the gas-phase dissociation PH2(hmds)⁻ (in loosely held pieces) → PH(hmds)⁻ + H (hmds: bis(trimethylsilyl)amido) was studied in ωB97M-V//ωB97X-D3(BJ) (remark: not checked against measurements; the ion is at best metastable), where its dissociation energy at 0 K equals 1.58 eV.
HCOOH on Rh(211) at an initial Cp coverage of 1.7 nm⁻² (slab area 1.78 × 10⁻¹⁴ cm² per cell) was studied in RPBE//rev-vdW-DF2 (remark: the same calculation in rev-vdW-DF2 missed its lab check on clean surfaces; the search may have missed a lower arrangement of the layer), where its adsorption energy (negative if bound) equals -0.17 eV.
The reaction O(g) → O(surface) on O-covered 4H-SiC(11-20) (bare starting surface, 3.7 O nm⁻²) (periodic surface cell, 1.07 nm² in area) was studied in rev-vdW-DF2//r²SCAN+rVV10 (remark: r2SCAN+rVV10 missed its lab check on metals; a lower structure may exist; a rebuilt layer, which a real surface needn't reach), where its mean reaction energy (from zero up to this coverage) equals -7.11 eV.
a vacant Si site near the boundary between Al2O3 and a Si(001) substrate (on the Si side, 8.6 Å from interface 1 (Al2O3 on the top (001) face of Si), site with 4 Si nearest neighbors) was studied in r2SCAN (remark: one site in one model; one charge is only metastable; a nearby site is lower; a lower state of another sort isn't counted; the same calculation in HSE06 missed its lab check), where its transition level above valence band of Si (+2/+1) equals -0.43 eV.
Within r²SCAN+rVV10, the reaction HF(g) → HF(surface, split or whole) on tetragonal SrTiO3(001) surface with TiO2 termination, bare to begin with, plus 2.5 adsorbed HF per nm² (periodic surface cell, 1.21 nm² in area) (remark: not checked against measurements; a rebuilt layer, which a real surface needn't reach) is found to have a mean reaction energy (from zero up to this coverage) of -2.03 eV and a mean reaction energy (from 0.8 per nm² up to this coverage) of -1.99 eV.
Within harmonic transition-state theory on RPBE//rev-vdW-DF2, the decomposition of surface-bound BH3 to surface-bound BH2 and H on Mo(321) with 6.3 coadsorbed I atoms per nm² (slab area 1.11 × 10⁻¹⁴ cm² per cell) (remark: any barrier to entering the layer is left out) is found to have a log10 of the reaction probability per collision from the gas (300 °C, if the layer doesn't block it) of 0.0.
N on O's site next to Ta on Hf's site in monoclinic HfO2 (P21/c) (on the O site with 4 Hf neighbours at a mean 2.20 Å, net spin 0 μB at charge 0 and 1 μB at charge -1) was studied in HSE06 (remark: such barriers missed their lab check, and real ones can be far lower), where its classical capture barrier from the configuration-coordinate curves (electron capture at charge 0) equals 0.01 eV and its Marcus capture barrier (electron capture at charge 0) equals 0.01 eV.
Within DD-PBE0 on HSE06 geometries, a substitutional zirconium impurity at the silicon site adjacent to a copper interstitial defect in α-quartz silica (charge 0, spin 1/2, about C1 symmetry, nucleus: Zr with 4 O at 1.93 to 2.00 Å and 1 Cu at 2.61 Å, part of the defect, 2.61 Å from the atom with the most spin) (remark: not checked against measurements; this charge is never the stable one) is found to have a quadrupole coupling eQVzz/h of ⁹¹Zr of 32.7 MHz.
the gas-phase ion-pair formation e⁻ + Pt(OH)(hfac) → Pt(OH)⁺ + hfac⁻ + e⁻ (hfac: hexafluoroacetylacetonato) was studied in ωB97M-V//ωB97X-D3(BJ) (remark: not checked against measurements), where its thermochemical threshold energy at 0 K equals 8.60 eV.
Within r2SCAN, an ordered alloy with Pb substituting for 1 of 16 Cu atoms in copper (Cu) (No. 225) (neutral Im-3m Cu15Pb cell, [110] uniaxial tensile loading, all other stresses relaxed to zero) is found to have a volume change (at 1% tensile strain) of 0.3 %, a volume change (at 2.5% tensile strain) of 0.6 %, a volume change (at 5% tensile strain) of 1.0 %, a volume change (at 6.2% tensile strain) of 1.1 %, a volume change (at 6.8% tensile strain) of 1.2 % and a volume change (at 7.5% tensile strain) of 1.2 %.
Palladium hopping between interstitial positions in zirconium silicate (ZrSiO4) (No. 141) (path: the lowest for long-range travel along one line, charge 0) was studied in HSE06 (remark: a rival form or path lies close; not checked against measurements), where its lowest principal value of the saddle's elastic dipole less the ground state's orientation average (positive if it expands the crystal) equals -2.8 eV, its middle principal value of the saddle's elastic dipole less the ground state's orientation average (positive if it expands the crystal) equals -0.7 eV and its highest principal value of the saddle's elastic dipole less the ground state's orientation average (positive if it expands the crystal) equals 2.0 eV.
Within PBE0-D3(BJ)/SMD//B3LYP-D4, the aqueous cleavage of the Si-O bond of Si(OH)3-OAs(OH)2 (a cluster model of arsenic-doped oxide) by F⁻ with NH4⁺ (3 further explicit waters, etchant at 1 mol/L, its parts already together, associative path) (remark: this method missed its lab check) is found to have a Gibbs energy of the reactant complex relative to the separated reactants (25 °C) of -1.1 kJ/mol, a Gibbs energy of the first transition state relative to the separated reactants (Si-F forms, 25 °C) of 38.0 kJ/mol, a Gibbs energy of the intermediate relative to the separated reactants (adduct, 25 °C) of 22.7 kJ/mol, a Gibbs energy of the second transition state relative to the separated reactants (Si-O breaks, 25 °C) of 45.0 kJ/mol and a Gibbs energy of the product complex relative to the separated reactants (25 °C) of 14.2 kJ/mol.